Simulation summary

compound; symmetry; method; directionally averaged Drude plasma energy [eV]
Na2CoTe2F; P-3m1; r2SCAN+rVV10, from the Fermi surface; 1.09